- ThCo2PrLaSrO8 (P4mm, No. 99), (103)-oriented surface: r²SCAN surface energy 0.9 J/m2
- Mg3S2O12Se (I4_1/amd, No. 141), (100)-oriented surface: r²SCAN surface energy 0.3 J/m2
- GaPtBa2O2 (P4/nmm, No. 129), (001)-oriented surface: r²SCAN surface energy 0.5 J/m2
- ordered inverse spinel MnMg2O4, (110)-oriented surface: r²SCAN surface energy 1.2 J/m2
- Hf3Sc2P6 (C2/m, No. 12), (131)-oriented surface: r²SCAN surface energy 0.9 J/m2
- PbCd15Ge8Si8P32 (P1, No. 1), (1-10)-oriented surface: r²SCAN (remark: may be polar) surface energy 0.7 J/m2
- Hf3GeO8 (I-42m, No. 121), (111)-oriented surface: r²SCAN surface energy 1.6 J/m2
- B2SO6 (I-42m, No. 121), (101)-oriented surface: r2SCAN+rVV10 surface energy 0.1 J/m2
- V3Sc2Ag3O12 (Ia-3d, No. 230), (211)-oriented surface: r²SCAN (remark: may be polar) surface energy 1.2 J/m2
- ordered Ta0.5Nb0.5N (Pmm2, No. 25), (101)-oriented surface: r²SCAN surface energy 3.0 J/m2
- Ca4GeTe2 (I-42d), (101) surface: r2SCAN+rVV10 surface energy 0.8 J/m2
- TcSn16Zr6CeO48 (P3, No. 143), (10-11)-oriented surface: r²SCAN (remark: may be polar) surface energy 1.2 J/m2
- MgPtMoO6 (P312), (0001) surface: r²SCAN surface energy 0.6 J/m2
- C11b Pd2Hf, (112)-oriented surface: r²SCAN surface energy 1.8 J/m2
- MoIn30YSe40S8 (P1, No. 1), (001)-oriented surface: r2SCAN+rVV10 surface energy 0.3 J/m2
- Zn2TlCl5 (Fd-3m, No. 227), (110)-oriented surface: r2SCAN+rVV10 (remark: perhaps lowered by a distortion) surface energy 0.3 J/m2
- ordered CdI1.5Br0.5 (Cmc2_1, No. 36), (130)-oriented surface: r²SCAN surface energy 0.1 J/m2
- TaAgO3 (R-3, No. 148), (10-17)-oriented surface: r²SCAN surface energy 0.5 J/m2
- Zn2CdLuAs3 (P-3m1, No. 164), (0001)-oriented surface: r²SCAN surface energy 0.2 J/m2
- TaIrSrBaO6 (F-43m, No. 216), (311)-oriented surface: r²SCAN (remark: may be polar) surface energy 1.6 J/m2
- BiLa3O4Se3 (Amm2, No. 38), (001)-oriented surface: r²SCAN surface energy 0.7 J/m2
- AlB2P3 (Cc), (11-1) surface: r²SCAN (remark: may be polar) surface energy 1.3 J/m2
- SnZnLi2Se2S2 (P2_1, No. 4), (10-1)-oriented surface: r²SCAN surface energy 0.3 J/m2
- YWSbO6 (P2/c), (001) surface: r²SCAN (remark: perhaps lowered by a distortion) surface energy 0.5 J/m2
- tetragonal BaNi2As2 (I4/mmm), (105) surface, no spin: r²SCAN surface energy 0.7 J/m2
- Sn2Ba3Te6 (R-3c, No. 167), (01-12)-oriented surface: r²SCAN surface energy 0.2 J/m2
- Li3AlAs2 (Cmce), (110) surface: r²SCAN surface energy 0.7 J/m2
- MnFe2Si (Fm-3m, No. 225), (111)-oriented surface: r²SCAN surface energy 2.4 J/m2
- Os5Ti4Ge (P2_1/m, No. 11), (101)-oriented surface: r²SCAN surface energy 3.3 J/m2
- Cu11NiGe4 (P2_1/m, No. 11), (20-1)-oriented surface, spin-paired calculation: r²SCAN surface energy 1.1 J/m2
- Sc2Pt2O7 (C2/c, No. 15), (100)-oriented surface: r²SCAN surface energy 1.2 J/m2
- MnZrGe (P-62m, No. 189), (20-21)-oriented surface: r²SCAN surface energy 1.8 J/m2